Calculated properties

[r²SCAN] Ge2Sn (Imm2) (remark: doubtful): density of states within about 0.2 eV of the Fermi level = 0.018 states/eV per atom
[GGA-PBEsol] bcc In, -1% axial strain in the [111] direction: density of states within about 0.2 eV of the Fermi level = 0.452 states/eV per atom, mean Fermi velocity = 15.32 10⁵ m/s, energy relative to the unstrained cell = 0.258 meV/atom, uniaxial stress, positive in tension = -0.267 GPa
[GGA-PBEsol] BaSrRuTiO6 (F-43m): density of states within about 0.2 eV of the Fermi level = 0.276 states/eV per atom, spin polarisation near the Fermi level = -61.36 %, largest spin moment on one atom = 1.334 μB
[TPSS] Sr2TiNbO6 (P4/mmm): density of states within about 0.2 eV of the Fermi level = 0.200 states/eV per atom
[GGA-PBE] SnGe7 (R3), under biaxial strain of +1.2% in the (0001) plane: density of states within about 0.2 eV of the Fermi level = 0.264 states/eV per atom, energy relative to the unstrained cell = 1.732 meV/atom, mean in-plane stress, positive in tension = 1.040 GPa
[GGA-PBE] Ta2Si3C4Ge (P3m1): density of states within about 0.2 eV of the Fermi level = 0.467 states/eV per atom
[GGA-PBEsol] Ga2AlN2As (P3m1), ε = +3.6% along [11-20], all other strain components zero: density of states within about 0.2 eV of the Fermi level = 0.151 states/eV per atom, energy relative to the unstrained cell = 8.081 meV/atom, uniaxial stress, positive in tension = 5.258 GPa
[r²SCAN+rVV10] ZrSeTe (P-6m2) (remark: doubtful): density of states within about 0.2 eV of the Fermi level = 0.284 states/eV per atom
[r²SCAN] rock-salt InSb (Fm-3m): density of states within about 0.2 eV of the Fermi level = 0.611 states/eV per atom, mean Fermi velocity = 9.771 10⁵ m/s
[GFN1-xTB (tight binding)] Si5C3Ge2 (I-4m2), under biaxial strain of -1.6% in the (001) plane: density of states within about 0.2 eV of the Fermi level = 0.067 states/eV per atom, mean in-plane stress, positive in tension = -3.881 GPa
[WC] Fe3Co2Pd (P-3m1): density of states within about 0.2 eV of the Fermi level = 1.067 states/eV per atom, spin polarisation near the Fermi level = -74.45 %, largest spin moment on one atom = 2.794 μB
[GGA-PBE] W2MoC3 (P-6m2), ε = +2% along [11-20], all other strain components zero: density of states within about 0.2 eV of the Fermi level = 0.184 states/eV per atom, energy relative to the unstrained cell = 7.892 meV/atom, uniaxial stress, positive in tension = 12.61 GPa
[GGA-PBEsol] CrTaSe4, sheet, +1.6% uniaxial strain along a shortest lattice vector, other dimensions held: density of states within about 0.2 eV of the Fermi level = 0.399 states/eV per atom, spin polarisation near the Fermi level = 13.69 %, largest spin moment on one atom = 2.532 μB, energy relative to the unstrained cell = 1.682 meV/atom, uniaxial stress, positive in tension = 1.042 N/m
[WC] half-Heusler MgCuSb, under biaxial strain of -1.5% in the (001) plane: density of states within about 0.2 eV of the Fermi level = 0.138 states/eV per atom
[GGA-PBEsol] MgPbF6 (P4/mmm), at 3 GPa: density of states within about 0.2 eV of the Fermi level = 0.308 states/eV per atom
[revPBE] SrCaVO4 (I4mm), -1.6% uniaxial strain along [001]: density of states within about 0.2 eV of the Fermi level = 0.339 states/eV per atom, spin polarisation near the Fermi level = 84.57 %, largest spin moment on one atom = 0.752 μB
[r²SCAN] Ru3Pb2Se2 (R-3m): density of states within about 0.2 eV of the Fermi level = 0.525 states/eV per atom, spin polarisation near the Fermi level = -39.42 %, largest spin moment on one atom = 0.639 μB
[GGA-PBE] PdGeAs (F-43m): density of states within about 0.2 eV of the Fermi level = 0.575 states/eV per atom, mean Fermi velocity = 7.069 10⁵ m/s
[r²SCAN] Pd3Bi2S2 (R-3m): density of states within about 0.2 eV of the Fermi level = 0.407 states/eV per atom
[r²SCAN] WVC2 (Pmm2): density of states within about 0.2 eV of the Fermi level = 0.733 states/eV per atom, mean Fermi velocity = 2.906 10⁵ m/s
[RPBE] BaMn2SbBi (P3m1): density of states within about 0.2 eV of the Fermi level = 0.338 states/eV per atom, largest spin moment on one atom = 3.600 μB
[GGA-PBE] InBSb2 (R3m): density of states within about 0.2 eV of the Fermi level = 0.211 states/eV per atom, mean Fermi velocity = 4.583 10⁵ m/s
[vdW-DF-cx] ScNbSi (Fmmm): density of states within about 0.2 eV of the Fermi level = 0.575 states/eV per atom
[GFN1-xTB (tight binding)] GeSi4C5 (Cm): density of states within about 0.2 eV of the Fermi level = 0.066 states/eV per atom
[r²SCAN] Sr2CrPbO6 (Fm-3m): density of states within about 0.2 eV of the Fermi level = 0.485 states/eV per atom, spin polarisation near the Fermi level = 100 %, largest spin moment on one atom = 2.075 μB
[GGA-PBEsol] LiZnAuSn (F-43m), at 1.5 GPa: density of states within about 0.2 eV of the Fermi level = 0.230 states/eV per atom, mean Fermi velocity = 10.74 10⁵ m/s
[optB88-vdW] PtCoSi (P63/mmc): density of states within about 0.2 eV of the Fermi level = 0.545 states/eV per atom
[GGA-PBEsol] Hf6CoBi2 (P-62m), under biaxial strain of +3% in the (0001) plane: density of states within about 0.2 eV of the Fermi level = 0.652 states/eV per atom, energy relative to the unstrained cell = 21.00 meV/atom, mean in-plane stress, positive in tension = 4.823 GPa
[GGA-PBEsol] TiNbN2 (P4/mmm), +1% axial strain in the [110] direction: density of states within about 0.2 eV of the Fermi level = 0.454 states/eV per atom, mean Fermi velocity = 8.063 10⁵ m/s
[r²SCAN] PdNiSn2 (P21/m): density of states within about 0.2 eV of the Fermi level = 0.329 states/eV per atom
[rev-vdW-DF2] GaGe2SbTe5 (P3m1): density of states within about 0.2 eV of the Fermi level = 0.305 states/eV per atom
[GGA-PBE] WHfS2Se2 (P-6m2): density of states within about 0.2 eV of the Fermi level = 0.155 states/eV per atom